First-principles data

Crystal, System, Functional, Remark, E_des(etch product) [eV]
five-coordinate site of α-AlF3(01-12), "reaction Al(CH3COO)* + 2 F* → Al vacancy + AlF2(CH3COO)(g) at a top Al atom (originally bonded to 5 F), in-plane supercell area: 1.92 nm2", HSE06-D3(BJ)//r²SCAN+rVV10, not checked against measurements, 5.95